When orthorhombic IrRuY$_2$Ge$_2$ (space group Pmc2$_1$) is calculated with r²SCAN, the field gradient Vzz (Ir) is 8.34 ×10²¹ V/m² and the field gradient's asymmetry (Ir) is 0.33.
We ran r²SCAN on cubic PdCa$_6$Sr$_2$ (space group Fm-3m) and found that its field gradient Vzz (Sr) is 0.00 ×10²¹ V/m², its field gradient Vzz (Ca) is -1.93 ×10²¹ V/m², its field gradient's asymmetry (Ca) is 0.00, its quadrupole coupling size (Ca) is 1.91 MHz, its highest NQR line (Ca) is 0.409 MHz and its field gradient Vzz (Pd) is 0.00 ×10²¹ V/m².
When Zr2Rh3Ir3 (space group Pmmm) is calculated with r²SCAN, the field gradient Vzz (Zr) is 1.28 ×10²¹ V/m².
When trigonal Au$_6$Ca$_2$Ge (space group P-3m1) is calculated with r²SCAN, the field gradient Vzz (Au) is -11.0 ×10²¹ V/m² and the field gradient's asymmetry (Au) is 0.23.